Simulation summary

Q: What does PBEsol give for WN (tungsten mononitride) (P6$_3$mc) (biaxially strained by -2.4% in the (10-10) plane)?
A: The unit-cell parameter c is 6.262 angstrom, the ρ$_{calc}$ is 14.36 g/cc, the mean nearest-neighbor separation is 1.959 angstrom, the shortest N nearest-neighbour distance is 1.959 angstrom, the longest N bond length in the first coordination shell is 2.058 angstrom and the ε$_⊥$ (normal to the (10-10) plane) is 3.571 %.
Measurements on unstrained WN (hexagonal, P-6m2) find a density of 15940 kg/m³.

Q: What does PBEsol give for InCuGa2O4 (P-6m2) (+0.8% biaxial strain in the (10-10) plane)?
A: The unit-cell parameter c is 12.35 angstrom, the ρ$_{calc}$ is 6.633 g/cc, the mean nearest-neighbor separation is 1.978 angstrom, the shortest O nearest-neighbour distance is 1.854 angstrom, the longest O bond length in the first coordination shell is 2.278 angstrom and the ε$_⊥$ (normal to the (10-10) plane) is -0.513 %.

Q: What does PBE+D3(BJ) give for laitakarite (Bi$_4$Se$_3$) (R-3m) (biaxially strained by +3% in the (11-20) plane)?
A: The unit-cell parameter c is 40.70 angstrom, the ρ$_{calc}$ is 8.228 g/cc, the mean nearest-neighbor separation is 2.964 angstrom, the shortest Se nearest-neighbour distance is 2.896 angstrom, the longest Se bond length in the first coordination shell is 3.126 angstrom and the ε$_⊥$ (normal to the (11-20) plane) is -2.143 %.
When unstrained Bi4Se3 (laitakarite type, R-3m) is measured, a = 4.27, c = 39.97 Å.

Q: What does PBEsol give for SnSi4C5 (R3m) (+3% uniaxial strain along [11-20])?
A: The unit-cell parameter c is 39.07 angstrom, the ρ$_{calc}$ is 4.157 g/cc, the mean nearest-neighbor separation is 1.905 angstrom, the shortest C nearest-neighbour distance is 1.847 angstrom, the longest C bond length in the first coordination shell is 2.061 angstrom and the mean strain normal to the load axis is -0.504 %.